When Al3PAs2 in Imm2 (at 2 GPa) is calculated with PBEsol (remark: without LO-TO splitting), the top zone-centre optical mode is 431 cm⁻¹.
We ran PBEsol+DMFT on WC-type niobium nitride in P-6m2 (-2% (10-10) biaxial strain) and found that its largest long-lived d-shell local moment in the paramagnetic state is 0.053 μ_B, its max. instantaneous d moment is 1.564 μ_B and its mass enhancement m*/m is 1.065.
When Ga2Sb2TeS3Se2 in P1 is calculated with HSE06, the calculated minimum direct band gap is 2.146 eV.
When plattnerite (lead dioxide) (uniaxially strained by +1.5% along [100], zero transverse strain) is calculated with HSE06, the calculated bandgap is 0.38 eV. Experiment gives unstrained PbO2 (β, P42/mnm) an optical gap of 1.7 eV.
When TlK<sub>2</sub>RbBr<sub>4</sub> in P2/m is calculated with PBEsol, the static dielectric constant κ is 8.3.
We ran r2SCAN+rVV10 on CrRh in Pmma and found that its V/N is 12.5 Å³/atom.
We ran mBEEF on K2PI5 in I4mm and found that its hole effective mass m<sub>h</sub>* harmonically averaged over directions is 2.198 mₑ.
We ran HSE06 on LaMgNO in Pmc2<sub>1</sub> and found that its V/N is 16.4 Å³/atom.